Crystal	Space group	System	Theory	Remark	Result
CoPtSi4	#166	neutral native Pt interstitial (Pt_i), 24 atoms/cell	DFT-PBE	-	density of states within about 0.4 eV of the Fermi level 0.222 states/eV per atom
NbW4	#166	Nb-site Ta (Ta_Nb), Ta doping level: 25%	DFT (LDA)	-	density of states within about 0.4 eV of the Fermi level 0.435 states/eV per atom
NbMo3Se8	#44	Mo-site Bi (Bi_Mo) (site 2 of 2), substitution level 1/6	PBE+D3(BJ)	doubtful: the average over energy may be far from the value at the Fermi level itself, and can even change the other way	density of states within about 0.4 eV of the Fermi level 0.317 states/eV per atom
Ta2VC3	#139	Ta-site Sc (Sc_Ta), Sc doping level: 25%	DFT-r2SCAN	-	density of states within about 0.4 eV of the Fermi level 0.415 states/eV per atom
Mg3Ag4In	#166	-	DFT-r2SCAN	-	density of states within about 0.4 eV of the Fermi level 0.248 states/eV per atom
In2Al2PSb3	#160	P-site Ge (Ge_P), substitution level 1/4	DFT-r2SCAN	-	density of states within about 0.4 eV of the Fermi level 0.146 states/eV per atom
GeSi2C2Sn	#156	Si-site Ga (Ga_Si) (next to 4 Ge), Ga doping level: 8.33%	DFT-PBE	-	density of states within about 0.4 eV of the Fermi level 0.136 states/eV per atom
TiAu4	#87	Ti-site vanadium, V doping level: 25%	DFT-PBE	-	density of states within about 0.4 eV of the Fermi level 0.562 states/eV per atom; spin polarisation near the Fermi level 28.34 %; net spin moment of the cell 2.084 μB; largest spin moment on one atom 2.050 μB
rock-salt tin monophosphide	#225	-	DFT-r2SCAN	doubtful	density of states within about 0.4 eV of the Fermi level 0.307 states/eV per atom
TiNbCuAl5	#123	-	LAK	-	density of states within about 0.4 eV of the Fermi level 0.641 states/eV per atom
ZrWS3Se	#156	W-site Re (Re_W), substitution level 1/4	DFT-PBE	doubtful: the average over energy may be far from the value at the Fermi level itself, and can even change the other way	density of states within about 0.4 eV of the Fermi level 0.294 states/eV per atom
HfZrTiN3	#156	neutral B in an interstitial position (B_i), 24 atoms/cell	DFT (LDA)	-	density of states within about 0.4 eV of the Fermi level 0.335 states/eV per atom
Pt2CuAl	P4/mmm	Sn substituting for Al, 25% Sn	DFT-PBEsol	-	density of states within about 0.4 eV of the Fermi level 0.239 states/eV per atom
ordered Zr0.4Ti0.6N	#12	-	DFT-PBE	-	density of states within about 0.4 eV of the Fermi level 0.416 states/eV per atom
rock-salt hafnium nitride	-	-	PW91	-	density of states within about 0.4 eV of the Fermi level 0.297 states/eV per atom
A15 Mo3Ga	Pm-3n	neutral Ga vacancy, 32-atom cell	DFT-PBE	-	density of states within about 0.4 eV of the Fermi level 0.497 states/eV per atom